{"formula": "clean (111) surface of copper in comparison with amorphous HfO2 bearing 6.7 OH per square nanometer", "case": "initial uptake of (cyclopentadienyl)tris(dimethylamido)hafnium after the inhibitor butyl(dimethylamino)dimethylsilane (100 Pa; a full layer wherever it stays), precursor pressure of 10 Pa", "xc": "transition-state theory on rev-vdW-DF2//r2SCAN+rVV10 (no better than guessing on published processes)", "remark": "this method missed its lab check on sticking probabilities; first steps on ideal surfaces, not a film's selectivity; one patch of a glass that a learned potential made; this approach missed its lab check on selectivity; uptake on Cu(111) is rough", "log10 of the uptake rate on Cu(111) over that on HfO2 (150 °C)": -1.6, "log10 of the uptake rate on Cu(111) over that on HfO2 (250 °C)": -2.5, "log10 of the uptake rate on Cu(111) over that on HfO2 (350 °C)": -2.8}